Calculated properties

Q: What does r2SCAN give for HfV2CN2 in I4mm?
A: The theoretical density is 8.868 g/cm^3, the average nearest-neighbor distance ⟨dNN⟩ is 2.031 angstrom, the a-axis length is 3.022 angstrom, the unit cell dimension c is 13.14 angstrom and the average distance from the V site to its 6 nearest neighbors is 2.151 angstrom.

Task: estimate the PBEsol result for ZnSbAs2 in Cm.
Answer: bulk resistivity at room temperature 30.5 micro-ohm cm

Q: What does PBEsol give for ScInCu2Se3S in P1 (remark: doubtful)?
A: The static k value is 13.1.

Task: estimate the PBEsol result for LaLi4Ag2 in I4/mmm.
Answer: density of states N(E) averaged over approximately EF ± 0.2 eV 0.618 states/eV per atom, C11 36.21 GPa, C12 45.16 GPa, C13 22.66 GPa, C33 84.59 GPa and C44 11.59 GPa